First-principles data

When K2AuCrF6 (P-3m1) is calculated with PBE with spin-orbit coupling, self-consistent, the self-consistent anisotropy constant K in PBE is 0.19 MJ/m³ and the self-consistent anisotropy energy per magnetic atom in PBE is 0.210 meV.